According to MS-B86bl, the Ru3RhAl4(100) surface (space group I4/mmm, #139) (slab thickness = 10.5 Å) (remark: doubtful: it includes the strain energy of another functional's geometry) has a γ_surf of 2.5 J/m^2.
According to HSE06, the Hf2CSe MAX phase(11-20) surface (slab thickness = 6.8 Å) (remark: doubtful: it includes the strain energy of another functional's geometry) has a γ_surf of 2.3 J/m^2.
Measurements on ZnSe (F-43m) find a surface energy of 0.6 J/m² ((110) face, fracture energy, fracture experiments). At the r²SCAN level, the (11-20) facet of zinc(II) selenide (ZnSe) (space group R3m, #160) (slab thickness = 10.0 Å) shows a γ_surf of 0.4 J/m^2.
According to r²SCAN, the NiBi3(010) surface (space group Pnma, #62) (slab thickness = 10.2 Å) has a γ_surf of 0.4 J/m^2.
At the HSE06 level, the IrGaGe2(110) surface (space group Cmcm, #63) (slab thickness = 10.7 Å) (remark: doubtful: it includes the strain energy of another functional's geometry) shows a γ_surf of 1.3 J/m^2.
According to MS0, the PbSnSe2(100) surface (space group P4/nmm, #129) (slab thickness = 8.7 Å) (remark: doubtful: it includes the strain energy of another functional's geometry) has a γ_surf of 0.2 J/m^2.
According to N12, the RhGeTe(100) surface (space group Pbca, #61) (slab thickness = 9.5 Å) (remark: doubtful: it includes the strain energy of another functional's geometry) has a γ_surf of 1.0 J/m^2.
According to HSE03+SOC, the (001) surface of BaIrIn2 (space group Cmcm) (12.1 Å film) (remark: doubtful: it includes the strain energy of another functional's geometry) has a γ_surf of 0.8 J/m^2.
According to Tersoff (force field), the (001) surface of Si3C (space group Cmcm) (10.0 Å film) has a γ_surf of 1.3 J/m^2.
At the r²SCAN level, the Y6BSe3S2(010) surface (space group C2/m, #12) (slab thickness = 17.6 Å) shows a γ_surf of 1.0 J/m^2.
According to r²SCAN, the TiSi2-type titanium digermanide(010) surface (slab thickness = 4.3 Å) has a γ_surf of 1.4 J/m^2.
At the WC level, the GaAlAsSb(010) surface (space group Pmm2, #25) (slab thickness = 10.5 Å) (remark: doubtful: it includes the strain energy of another functional's geometry) shows a γ_surf of 0.7 J/m^2.